Formula; Case; Method; Remark; Result
parallel bilayer of MoS2 with its upper layer shifted 1/6 of the cell's long diagonal from AbA AbA stacking; under a vertical pressure of 1 GPa, sites lettered from the bottom, anions in capitals, AbA BcB is at 1/3; r2SCAN+rVV10; not checked against measurements; "enthalpy relative to AbA BcB stacking 61.72 meV per unit cell; interlayer distance between facing atomic planes 3.323 Å; electrostatic potential step Δφ across the slab (vacuum above minus below) -12.3 mV"
parallel bilayer of H-MoTe2 with its upper layer shifted 1/6 of the cell's long diagonal from AbA AbA stacking; under a vertical pressure of 0.5 GPa, sites lettered from the bottom, anions in capitals, AbA BcB is at 1/3; r2SCAN+rVV10; not checked against measurements; "enthalpy relative to AbA BcB stacking 66.49 meV per unit cell; interlayer distance between facing atomic planes 3.884 Å; electrostatic potential step Δφ across the slab (vacuum above minus below) -10.4 mV"
WS₂ bilayer in the fully eclipsed AA configuration (AbA AbA); 0.5 GPa pressure applied perpendicular to the layers, first letter is the lowest site, anion sites in capitals; HSE06-D3(BJ) on r2SCAN+rVV10 geometries; "not checked against measurements; sensitive to the layer spacing, which this method didn't relax"; enthalpy relative to AbA BcB stacking 137.16 meV per unit cell